intermetallic MgHfZrIn [Pmma], superlattice with a 1 + 1 repeat by DFT-r2SCAN -> mean distance from Hf to its 12 nearest neighbours 3.119 Å